DFT results

Within r²SCAN, Sn substituting for Si at the (113) twin boundary in C54 TiSi2 (substituting on the most compressed Si site, one solute atom per 0.72 nm², with a the shortest axis and c the longest) (remark: not checked against measurements) is found to have an energy of the segregated solute minus that of the solute on a substitutional site in bulk TiSi2 of 0.50 eV.